Simulation summary

- AgFeO₃ (space group R3̄): r2SCAN+U relative change in magnetic moment per unit volumetric strain, (dM/M)/(dV/V) -0.12, incompressibility K 165 GPa
- MnSe₄Zr (space group C2/m): r2SCAN+rVV10 relative change in magnetic moment per unit volumetric strain, (dM/M)/(dV/V) 0.20, incompressibility K 27.2 GPa
- CuY₄Zn (space group P4/mmm): r²SCAN relative change in magnetic moment per unit volumetric strain, (dM/M)/(dV/V) -1.29, incompressibility K 54.2 GPa
- Co₂Ge₄O₁₂Zr (space group P4/nbm): r2SCAN+U relative change in magnetic moment per unit volumetric strain, (dM/M)/(dV/V) 0.02, incompressibility K 149 GPa
- CCo₂GaLa₂ (space group Immm): r²SCAN relative change in magnetic moment per unit volumetric strain, (dM/M)/(dV/V) 5.18, incompressibility K 85.3 GPa
- Sc8Fe2In (space group Imm2): r²SCAN relative change in magnetic moment per unit volumetric strain, (dM/M)/(dV/V) 3.19, incompressibility K 57.5 GPa
- Ti2Zn3 (space group P4/m): r²SCAN relative change in magnetic moment per unit volumetric strain, (dM/M)/(dV/V) 1.48, incompressibility K 109 GPa
- As₄CoRu (space group P2/m): r²SCAN relative change in magnetic moment per unit volumetric strain, (dM/M)/(dV/V) 9.41, incompressibility K 146 GPa
- MnZr₈ (space group I4/mmm): r²SCAN relative change in magnetic moment per unit volumetric strain, (dM/M)/(dV/V) 0.78, incompressibility K 86.7 GPa
- GeMn₆Si (space group P4/mmm): r²SCAN relative change in magnetic moment per unit volumetric strain, (dM/M)/(dV/V) 1.09, incompressibility K 138 GPa
- Ag₂CrO₂ (space group P3̄m1): r2SCAN+U relative change in magnetic moment per unit volumetric strain, (dM/M)/(dV/V) 0.28, incompressibility K 138 GPa
- Al₅CuFe₄ (space group P4/mmm): r²SCAN relative change in magnetic moment per unit volumetric strain, (dM/M)/(dV/V) 2.21, incompressibility K 120 GPa